First-principles data

PBEsol on HSE06 geometries run on α-Al2O3 in R-3c, C on Al's site next to Y on Al's site, charge +2, spin 1/2, about C1 symmetry, nucleus: O with 2 Al at 1.76 to 1.81 Å and 1 Y at 2.02 Å, 2.39 Å from the atom with the most spin finished: isotropic ¹⁷O hyperfine coupling a = -15.9 MHz, axial ¹⁷O hyperfine coupling b (A∥ = a + 2b) = -22.4 MHz, quadrupole coupling eQVzz/h of ¹⁷O = -1.63 MHz, net spin on the atom (in its Voronoi cell) = 0.142 electrons
r2SCAN on HSE06 geometries run on baddeleyite-type HfO2, W–Y complex (WHf–YHf), charge 0, spin 1/2, about C1 symmetry, nucleus: O with 1 W at 2.11 Å and 3 Hf at 2.17 to 2.27 Å, 2.11 Å from the atom with the most spin (remark: in a test radical the isotropic part was over 25% off the all-electron value) finished: isotropic ¹⁷O hyperfine coupling a = -4.84 MHz, axial ¹⁷O hyperfine coupling b (A∥ = a + 2b) = -4.90 MHz
HSE06 hybrid DFT run on monoclinic O2Zr, Hf–Ta complex (HfZr–TaZr), charge 0, spin 1/2, about C1 symmetry, nucleus: O with 1 Ta at 2.15 Å and 3 Zr at 2.18 to 2.29 Å, 2.15 Å from the atom with the most spin finished: isotropic ¹⁷O hyperfine coupling a = 1.61 MHz, axial ¹⁷O hyperfine coupling b (A∥ = a + 2b) = -4.16 MHz, quadrupole coupling eQVzz/h of ¹⁷O = -1.19 MHz, field-gradient asymmetry η = 0.34, net spin on the atom (in its Voronoi cell) = 0.043 electrons, net p spin on the atom (in its PAW sphere) = 0.009 electrons